Simulation summary

r2SCAN run on (100) InGa₄P₄Sb surface (Imm2), 6.0 Å film finished: electron affinity = 4.7 eV
HSE12 run on Sr5CaO6 (C2/m), (010) surface, 16.1 Å film finished: electron affinity = 0.9 eV
r2SCAN+D3(BJ) run on Sn₃S₄Se₂ (R3), free-standing 2D crystal, 3 layers (remark: doubtful) finished: electron affinity = 5.0 eV
PBEsol run on (001) CdZrF₆ surface (Fm3̄m), 4.2 Å film finished: electron affinity = 4.7 eV
r2SCAN run on (111) Sc₂CrH₆ surface (Fm3̄m), 15.0 Å film finished: electron affinity = 2.2 eV
MS0 run on (112̄0) Pb₂SnSeTe₂ surface (P3m1), 8.9 Å film finished: electron affinity = 3.7 eV
MGGAC run on Mo₂SSe₂Te (C2/m), free-standing 2D crystal, 1 layer (remark: doubtful) finished: electron affinity = 3.7 eV
HISS run on (112̄0) hexagonal delafossite YCuO₂ surface, 8.8 Å film finished: electron affinity = 1.3 eV